Task: estimate the r²SCAN+rVV10 result for MgZrSb2 in Imm2.
Answer: Re εr at 633 nm wavelength 5.8 and Im(ε) at 633 nm 17

Task: estimate the HSE06 result for BaLaAuTeS2 in Cmcm.
Answer: theoretical Eg^dir 1.72 eV, theoretical band gap in the presence of spin-orbit coupling 1.65 eV and theoretical minimum vertical band gap in the presence of SOC 1.67 eV